| Compound | Symmetry | Case | Functional | Remark | Result |
|---|---|---|---|---|---|
| ZrNbCo₄ | F-43m | - | r2SCAN | - | formation energy -0.10 eV/atom |
| AuBe₂ | Fd-3m | - | r2SCAN+rVV10 | - | elongation of the equilibrium shape 1; flatness of the equilibrium shape 1; mean surface energy of the equilibrium shape 1.92 J/m²; formation energy of a 5 nm particle 0.043 eV per atom; sphericity of the equilibrium shape 0.99 |
| MnSiO₃ | C2/c | - | r2SCAN+U+rVV10 | - | calculated band gap 3.13 eV |
| Pd₇Au₄Cd | P-1 | (120) facet | RPBE | - | work function 4.94 eV |
| CaPb₁₆Zn₃Ti₄Nb₈O₄₈ | Cm | (001) facet | r2SCAN | - | surface energy 0.83 J/m2 |
| CdZn₂TeSe₂ | Cmc2₁ | - | r2SCAN+rVV10 | - | density 5.61 g/cm³; energy above competing phases 31 meV/atom; cohesive energy 2.78 eV/atom |
| Sc₁₆Cu₃₂Ga₁₅As | Im-3m | - | r2SCAN | - | magnetic moment 0.00 μB/atom |
| Ca₃AlSb₃ | Pnma | (001) facet | r2SCAN | - | surface energy 0.53 J/m2 |
| Ca₃CuAg₂ | Pnma | - | r2SCAN+rVV10 | - | bulk modulus 39 GPa |
| Cs₂Ag₂ZrTe₄ | C222 | (010) facet, sites: 1 | the study of adsorption in the RPA (on RPBE's orbitals and r2SCAN+rVV10's structures) | - | adsorption energy of H in the RPA 1.58 eV |
| HoNiAl | P-62m | - | r2SCAN | 4f moments left out | magnetic moment 0.00 μB/atom |
| LiInSnSe₄ | I-4 | - | r2SCAN+rVV10 | - | volume 27.9 Å³/atom |
| Tl6SnBr8 | R-3 | (01-15) surface | r2SCAN+rVV10 | - | surface energy 0.21 J/m2 |
| chalcopyrite ZnGeP₂ | - | elements: metals | HSE06 | - | energy of the cheapest swap of two unlike atoms 1.13 eV |
| TlVO3 | Pbcm | - | HSE06 | - | magnetic moment 0.00 μB/atom |
| ordered In₀.₅Al₀.₅N | Pna2₁ | Fe interstitial (Feᵢ) | r2SCAN, against HSE06's band edges | - | defect's deepest level, from the nearer band edge 0.80 eV |
| double perovskite Ca₂AlTaO₆ | - | - | HSE06 | - | calculated band gap 5.87 eV |
| LiAl₂Te₃I | Cm | (201) facet | r2SCAN+rVV10 | - | surface energy 0.42 J/m2 |
| Y2Zr2O7 | Fd-3m | - | r2SCAN | - | density 5.43 g/cm³; energy above competing phases 55 meV/atom; cohesive energy 7.37 eV/atom |
| Th2In | I4/mcm | - | r2SCAN+rVV10 | - | shear modulus 30 GPa; Young's modulus 78 GPa |
| cubic spinel ZnV₂O₄ | - | (110) facet, slab: large | r2SCAN | - | adsorption energy of H by r2SCAN -0.81 eV; adsorption energy of N by r2SCAN 0.92 eV; adsorption energy of H less that of N by r2SCAN -1.735 eV |
| Cu₂SnSeS₂ | Cmc2₁ | (100) facet | r2SCAN | - | ionization potential 4.93 eV |
| Mg₃₀CdZnO₃₂ | P4/mmm | - | HSE06 | - | calculated band gap 5.73 eV |
| HgZn₁₅Nb₈N₂₄ | P1 | - | r2SCANh | - | calculated band gap with spin-orbit coupling 2.96 eV; density 6.16 g/cm³; energy above competing phases 44 meV/atom |
| FeIr3 | I4/mmm | - | r2SCAN | - | volume 13.8 Å³/atom |
| Ga₁₀Si₂O₁₉ | Pm | - | r2SCAN | - | depth of the self-trapped hole's level 2.28 eV; hole self-trapping energy 0.962 eV |
| SrAg2 | Imma | - | r2SCAN+rVV10 | - | shear modulus 20 GPa; Young's modulus 53 GPa |
| CoNiSi | Pnma | - | r2SCAN | the magnetic order is undecided | magnetic moment 0.00 μB/atom |
| Sr₁₅MnGe₁₆O₄₈ | Cm | - | r2SCAN | the magnetic order is undecided | magnetic moment 0.06 μB/atom |
| RhCu₄ | R-3m | - | r2SCAN | - | formation energy 0.03 eV/atom |
| Ba₈Sr₂AgAu₃O₁₆ | P-4m2 | - | HSE06 | - | calculated band gap 2.19 eV |
| YMgCu₁₀ | Pmmm | (001) facet | r2SCAN | - | surface energy 1.35 J/m2 |